DFT-HSE06 run on InAsO4·H2O in P-1, (010) surface, ending in O over H, from the bulk band edges finished: electron affinity = 3.92 eV
DFT-HSE06 run on Cu2AlBS4 in I-4, (101) surface, ending in Cu over S, from the bulk band edges finished: electron affinity = 3.01 eV
r2SCAN+U run on (001) Rb₂CoF₄ surface in I4/mmm, terminated by RbF over CoF₂, from the bulk band edges finished: electron affinity = 0.43 eV
DFT-HSE06 run on (101̄3) Sr₃(BO₃)As surface in P6₃/mmc, terminated by a half-occupied layer of As over SrO₃, from the bulk band edges finished: electron affinity = 1.52 eV
DFT-r2SCAN run on (010) KAu(SO₄)₂ surface in C2/c, terminated by 2 O over 2 O and 2 O, from the bulk band edges finished: electron affinity = 6.00 eV
DFT-HSE06 run on (111) spinel ZnIn₂O₄ surface, terminated by a half-occupied layer of In over Zn, from the bulk band edges finished: electron affinity = 2.96 eV
DFT-HSE06 run on Ga2SnTe in I-42d, (110) surface, ending in half a plane of Ga2SnTe over Ga2SnTe and Ga2SnTe, from the bulk band edges finished: electron affinity = 4.07 eV
r2SCAN+U run on (111̄) MgMn₂O₄ surface in Cm, terminated by a half-occupied layer of Mg over Mn₂O₄, from the bulk band edges finished: electron affinity = 3.90 eV